compound; symmetry; functional; result
BaHg4F12; Im-3m, no. 229; DFT (r2SCAN); N(EF) including spin-orbit coupling 0.29 per eV per atom
La3CoSn3; C2/m, no. 12; DFT (r2SCAN); N(EF) including spin-orbit coupling 0.37 per eV per atom
Y6Mg23Pt; Fm-3m, no. 225; DFT (r2SCAN); "N(EF) including spin-orbit coupling 0.72 per eV per atom; cohesion energy calculated with SO coupling 2.47 eV per atom"
ErCu4Au; F-43m, no. 216; DFT (r2SCAN); N(EF) including spin-orbit coupling 0.54 per eV per atom
Hf6Si2B; P-62m, no. 189; DFT (r2SCAN); "N(EF) including spin-orbit coupling 0.46 per eV per atom; cohesion energy calculated with SO coupling 6.38 eV per atom"
La2Cu4Ga3Sn; P-4m2, no. 115; DFT (r2SCAN); N(EF) including spin-orbit coupling 0.49 per eV per atom
CoNi4Rh2Ir; P2/m, no. 10; DFT (r2SCAN); "N(EF) including spin-orbit coupling 0.94 per eV per atom; cohesion energy calculated with SO coupling 4.94 eV per atom"
Au8In2Sn; Immm, no. 71; DFT (r2SCAN); N(EF) including spin-orbit coupling 0.29 per eV per atom
Ag4Te3S8; R-3m, no. 166; DFT (r2SCAN); N(EF) including spin-orbit coupling 0.15 per eV per atom
La2InBi; Cmcm; r²SCAN+rVV10; N(EF) including spin-orbit coupling 0.43 per eV per atom
La5Zn2Sn5; C2/m, no. 12; DFT (r2SCAN); N(EF) including spin-orbit coupling 0.50 per eV per atom
Ba2PtP3; P2_1/c, no. 14; r²SCAN+rVV10; N(EF) including spin-orbit coupling 0.42 per eV per atom
Sc6CrTe2; P-62m, no. 189; DFT (r2SCAN); N(EF) including spin-orbit coupling 0.64 per eV per atom
La2PtZn3; Pmm2, no. 25; DFT (r2SCAN); "N(EF) including spin-orbit coupling 0.66 per eV per atom; cohesion energy calculated with SO coupling 3.54 eV per atom"
Pd5Bi3; Cmcm, no. 63; DFT (r2SCAN); N(EF) including spin-orbit coupling 0.56 per eV per atom
MnAu4Al; C2/m, no. 12; DFT (r2SCAN); N(EF) including spin-orbit coupling 0.25 per eV per atom